hybrid DFT (HSE06) predicts that ordered Mg0.875Cd0.125 (P-6m2, no. 187) (remark: doubtful) has a mean density of states in a window of roughly ±0.2 eV centred on EF of 0.304 states/eV per atom. hybrid DFT (HSE06) predicts that AlAu3Mn (P2_1/m, no. 11) has a mean density of states in a window of roughly ±0.2 eV centred on EF of 0.228 states/eV per atom, a degree of spin polarisation around EF of -16.81 % and a maximum atom-resolved spin moment of 4.456 Bohr magnetons. DFT (PBEsol) gives B2 NiMn (Pm-3m) a mean density of states in a window of roughly ±0.2 eV centred on EF of 0.765 states/eV per atom, an average band velocity magnitude at EF of 3.305 10⁵ m/s, a degree of spin polarisation around EF of -66.33 % and a maximum atom-resolved spin moment of 3.342 Bohr magnetons. DFT (PBEsol) predicts that MnCaPH (P6_3mc, no. 186) (in the CaCdPH lattice) has a mean density of states in a window of roughly ±0.2 eV centred on EF of 0.448 states/eV per atom, a degree of spin polarisation around EF of -39.20 % and a maximum atom-resolved spin moment of 3.884 Bohr magnetons. MS0 predicts that Al2Ni2La (P4/nmm, no. 129) has a mean density of states in a window of roughly ±0.2 eV centred on EF of 0.744 states/eV per atom. DFT (PBEsol) gives W7Ta (P4/mmm, no. 123) (ε_biax = -1% in the (100) plane) a mean density of states in a window of roughly ±0.2 eV centred on EF of 0.354 states/eV per atom, an E(ε) − E(0) of 5.792 meV per atom and a mean in-plane normal stress in the tension-positive convention of -5.876 GPa. LAK gives TiTa7 (P4/mmm) a mean density of states in a window of roughly ±0.2 eV centred on EF of 1.365 states/eV per atom. DFT (r2SCAN) predicts that orthorhombic tungsten diphosphide (shear strain of +1.2% between the [100] and [001] directions) has a mean density of states in a window of roughly ±0.2 eV centred on EF of 0.167 states/eV per atom, an E(ε) − E(0) of 1.097 meV per atom and a tangential stress of 1.974 GPa. hybrid DFT (HSE06) predicts that In3Cu2Ti3 (P-62m, no. 189) (ε_biax = +1.6% in the (0001) plane) has a mean density of states in a window of roughly ±0.2 eV centred on EF of 0.393 states/eV per atom, a degree of spin polarisation around EF of -76.40 % and a maximum atom-resolved spin moment of 0.298 Bohr magnetons. AM05 gives NiPd4Ru4 (I4/mmm, no. 139) (+3% strain applied along the [001] axis) a mean density of states in a window of roughly ±0.2 eV centred on EF of 1.530 states/eV per atom. DFT-LDA predicts that Sn4AgAu3 (R3, no. 146) has a mean density of states in a window of roughly ±0.2 eV centred on EF of 0.432 states/eV per atom. DFT-LDA predicts that AlPtW6 (Pm-3, no. 200) (remark: doubtful) has a mean density of states in a window of roughly ±0.2 eV centred on EF of 0.393 states/eV per atom. DFT-LDA predicts that HfNiSi2 (Pmn21) has a mean density of states in a window of roughly ±0.2 eV centred on EF of 0.281 states/eV per atom. DFT (PBEsol) predicts that Cu5Rh (P-3m1, no. 164) has a mean density of states in a window of roughly ±0.2 eV centred on EF of 0.550 states/eV per atom. DFT (PBEsol) gives yttrium platinum borocarbide (I4/mmm, no. 139) (-1% strain applied along the [001] axis) a mean density of states in a window of roughly ±0.2 eV centred on EF of 0.357 states/eV per atom, an E(ε) − E(0) of 1.267 meV per atom and a tension-positive uniaxial stress of -3.124 GPa. DFT (PBEsol) predicts that Bi2AuAgSr2 (P-4m2, no. 115) (+1% strain applied along the [100] axis) has a mean density of states in a window of roughly ±0.2 eV centred on EF of 0.095 states/eV per atom, an E(ε) − E(0) of 0.475 meV per atom and a tension-positive uniaxial stress of 0.513 GPa. hybrid DFT (HSE06) predicts that TaSc4P5 (Immm, no. 71) has a mean density of states in a window of roughly ±0.2 eV centred on EF of 0.176 states/eV per atom. hybrid DFT (HSE06) gives AlPtCuTi (F-43m, no. 216) a mean density of states in a window of roughly ±0.2 eV centred on EF of 0.172 states/eV per atom and an average band velocity magnitude at EF of 2.688 10⁵ m/s. vdW-DF2 predicts that Pt7Co (I4/mmm, no. 139) has a mean density of states in a window of roughly ±0.2 eV centred on EF of 1.384 states/eV per atom, a degree of spin polarisation around EF of -22.17 % and a maximum atom-resolved spin moment of 1.858 Bohr magnetons. r2SCAN+SOC gives HfZrAg8 (C2/m) (+2.4% uniaxial strain along [100]) a mean density of states in a window of roughly ±0.2 eV centred on EF of 0.410 states/eV per atom. LAK predicts that GaFe2La (P6_3/mmc, no. 194) has a mean density of states in a window of roughly ±0.2 eV centred on EF of 0.527 states/eV per atom, a degree of spin polarisation around EF of -1.19 % and a maximum atom-resolved spin moment of 2.743 Bohr magnetons. DFT (PBEsol) gives Mo5VSi2 (P-4m2, no. 115) (in the VMo5Ge2 lattice) a mean density of states in a window of roughly ±0.2 eV centred on EF of 0.512 states/eV per atom. r2SCAN+SOC gives InPd2Hf (P4/mmm, no. 123) (+0.75% strain applied along the [100] axis) a mean density of states in a window of roughly ±0.2 eV centred on EF of 0.462 states/eV per atom, an average band velocity magnitude at EF of 4.346 10⁵ m/s, an E(ε) − E(0) of 0.254 meV per atom and a tension-positive uniaxial stress of 0.613 GPa. DFT-LDA predicts that Al4CoRu3 (I4/mmm, no. 139) (ε_biax = +0.5% in the (110) plane) has a mean density of states in a window of roughly ±0.2 eV centred on EF of 0.648 states/eV per atom, an E(ε) − E(0) of 0.809 meV per atom and a mean in-plane normal stress in the tension-positive convention of 1.823 GPa. SCAN gives MnNiGe4 (P4/mmm) a mean density of states in a window of roughly ±0.2 eV centred on EF of 0.362 states/eV per atom, a degree of spin polarisation around EF of 4.69 % and a maximum atom-resolved spin moment of 3.322 Bohr magnetons. PBEsol+SOC gives Cu3Ru2Y (P6/mmm, no. 191) a mean density of states in a window of roughly ±0.2 eV centred on EF of 0.870 states/eV per atom. MS-B86bl gives ZnAgGd2 (P4/mmm, no. 123) (ε_biax = -2% in the (001) plane) a mean density of states in a window of roughly ±0.2 eV centred on EF of 0.753 states/eV per atom, an average band velocity magnitude at EF of 3.441 10⁵ m/s, a degree of spin polarisation around EF of 19.34 % and a maximum atom-resolved spin moment of 7.030 Bohr magnetons. vdW-DF3-opt1 predicts that InPd3 (Pm-3m, no. 221) (+1.6% strain applied along the [111] axis) has a mean density of states in a window of roughly ±0.2 eV centred on EF of 0.828 states/eV per atom, an average band velocity magnitude at EF of 3.495 10⁵ m/s, an E(ε) − E(0) of 2.235 meV per atom and a tension-positive uniaxial stress of 2.883 GPa. DFT (r2SCAN) predicts that LiYbCd (P-6m2) (-1.5% uniaxial strain along [11-20]) has a mean density of states in a window of roughly ±0.2 eV centred on EF of 0.674 states/eV per atom, an E(ε) − E(0) of 0.789 meV per atom and a tension-positive uniaxial stress of -0.536 GPa. In experiments on Pd3Co (phase not stated) at ambient pressure, the ordered moment is 2 μB (for Co, neutron diffraction). DFT (PBEsol) predicts that Pd3Co (R-3m, no. 166) (external pressure of 15 GPa) has a mean density of states in a window of roughly ±0.2 eV centred on EF of 1.034 states/eV per atom, an average band velocity magnitude at EF of 3.693 10⁵ m/s, a degree of spin polarisation around EF of -42.50 %, a maximum atom-resolved spin moment of 1.954 Bohr magnetons and an orbital contribution to the magnetic moment of the most magnetic element of 0.102 Bohr magnetons. hybrid DFT (HSE06) gives Zr4InBi (Cmmm) a mean density of states in a window of roughly ±0.2 eV centred on EF of 0.400 states/eV per atom. WC gives Hf6CoTe2 (P-62m) a mean density of states in a window of roughly ±0.2 eV centred on EF of 0.558 states/eV per atom.